Calculated properties

Compound & Space group & System & Functional & Remark & Result \\
\hline
non-crystalline In-Zn oxide of metal composition In:Zn = 1:3 & - & O atom (bonded to 2 In and 2 Zn; 3.28 Å from the defect) at an O vacancy with one H 2.1 Å away (charge -1; as H on metal; the missing O was bonded to 2 In and 2 Zn; the metals nearest to the vacant site are Zn at 1.7 Å, In at 2.0 Å, Zn at 2.3 Å, In at 2.6 Å and Zn at 2.6 Å) & HSE06 on r2SCAN geometries & such values missed their lab check; a learned potential made the glass; it may ionize in a larger cell; metals trap two of the electrons, and in HSE06 such forms are almost never as stable as charge +1 & nuclear quadrupole coupling constant C_Q of ¹⁷O 3.10 MHz \\
bare TiO$_2$(110) in the rutile structure & - & ordered monolayer of the carboxylic acid C9H18O2 (R-COOH → RCOO* + H*, R = octyl, H* on a surface anion), 3.49 molecules per nm², 2 per cell & optB88-vdW on rev-vdW-DF2 geometries & this kind of calculation missed its lab check; sensitive to the slab's thickness; such changes were mostly too negative & coating-induced vacuum level shift without band bending -1.35 eV \\
clean Ru(0001) & - & surface Ru atom (bonded to H and 9 Ru; level with the adsorbate-free surface's top heavy atom) beside intact adsorbed SiH2(NEt2)2, coverage 0.63 per nm² & RPBE ΔSCF on r2SCAN+rVV10 geometries & its lab check passed, but had no case like this; at best metastable, as a reacted form is lower & Ru 3d5/2 core-level binding energy (CLBE, Fermi-level reference, aligned to one measured peak) 279.66 eV; Ru 3d5/2 binding energy shift relative to the substrate peak -0.34 eV \\
OH-terminated α-cristobalite SiO$_2$(101) bearing 4.9 single Si–OH groups per square nanometer & - & N atom (in C4H13N2O3Si; bonded to 2 C and Si; one of 2 alike) of the adsorbed product of the step O-SiH(NMe2)2* + O3 → O-SiH(NMe2)(NMeCH2-OOOH)* (earlier: SiH(NMe2)3 binds at O-H and loses NMe2 as HNMe2), coverage 0.61 per nm² & PBEsol ΔSCF on r2SCAN+rVV10 geometries & not checked against measurements; the product may have lower forms & N 1s core-level shift relative to N bonded to 2 C and Si in gas-phase SiH(NMe2)3 0.82 eV \\
ZnF2(110) & - & reaction Zn* + 2 F* + 2 H2O(g) → Zn vacancy + Zn(OH)2(g) + 2 HF(g) at a top Zn atom (originally bonded to 5 F), 1.65 nm² cell & HSE06-D3(BJ)//r2SCAN+rVV10 & r2SCAN+rVV10 missed its lab check on which materials etch & overall reaction energy per removed atom 4.19 eV \\
reaction SiH3CH3* → CH3* + SiH3* on Ni/Si-terminated NiSi(111) precovered with 1.9 Me-amd per nm² & - & 1.54 nm² cell, Me-amd: N,N'-dimethylacetamidinate & r2SCAN+rVV10//rev-vdW-DF2 & the same calculation in rev-vdW-DF2 missed its lab check on clean surfaces' barriers; the barrier may be too high, as the path starts above the reactants' lowest state; the layer rearranges into a higher form than its reference, and a lower one may exist; the search may have missed a lower arrangement of the layer; only an estimate, as no saddle converged & activation barrier relative to the adsorbed reactant 1.72 eV; transition-state level on the energy profile, with the gas-phase reactant as zero 1.34 eV \\
the aqueous equilibrium [V(NH3)(H2O)5]³⁺ ⇌ [V(NH3)(OH)(H2O)4]²⁺ + H⁺ & - & - & r2SCAN-D4/SMD//B3LYP-D4 with no outer waters and a literature proton hydration energy & the same calculation in ωB97M-V/SMD missed its lab check; the method's mean absolute error on like measurements is 4.0 log units & acid dissociation constant (pKa) at 25 °C -7.4 \\
one Pt ad-atom on Pt(111), θ_Cl = 1/4 & - & - & r2SCAN+rVV10 & not checked against measurements; the search for paths was incomplete; a lower route may have been missed; the adatom is metastable, as it's lower once it enters or rearranges the surface; it may sink or react before it hops; the slab's magnetism may be an artefact; the clean slab's structure differs between functionals; the added element's arrangement is assumed & hopping diffusion barrier E$_{hop}$ along the lowest-barrier direction 0.849 eV \\
WO(C$_2$O$_4$)$_3$²⁻ (aq) & - & pentagonal bipyramidal, singlet, ligand bound by 6 carboxyl O; ligand, in any protonation state: oxalate & B3LYP-D4/C-PCM with no outer waters & - & shortest W–O(carboxyl) bond length 2.042 Å; longest bonded W–O(carboxy) distance 2.115 Å; W–O(oxido) bond length 1.706 Å \\
rhombohedral ZnInGaO$_4$ & R3m, no. 160 & hafnium-on-gallium substitution, ordered model, charge +1 & r2SCAN + T-matrix & not checked against measurements; the defect's scattering is probably a little low; a charged defect's resonance can depend on the cell's size; the real, disordered material conducts heat much less well & lowest phonon resonance frequency (sharp or broad resonance) in the scattering phase shifts 3.0 THz \\
unsaturated bond on a Ga atom bonded to three N atoms, close to the interface of HfO$_2$ on GaN(0001) & - & 0.7 Å into the GaN from interface 1, the Ga face, (0001), of GaN against HfO2, total charge 0, reaction: Ga• + HF → Ga-F + H & LC-ωPBE & one path at one site in one model; the released atom ends up bonded, not free; not checked against measurements & E$_{TS}$ − E$_{IS}$ 0.69 eV \\
ZB InP & - & beryllium-on-indium substitution paired with a magnesium-on-indium substitution, charge 0, Cs symmetry, atom: the defect's Be, with 4 P as neighbours & DFT-r2SCAN & the defect has a further local mode, which wasn't calculated; further local modes may be missing & largest wavenumber from the one-atom partial Hessian (rest of the lattice frozen) 523 cm⁻¹; Einstein-oscillator wavenumber ν̃_E for one atom vibrating along its second-stiffest axis in an otherwise rigid lattice 497 cm⁻¹; ν̃_E (softest axis, all other atoms fixed) 313 cm⁻¹ \\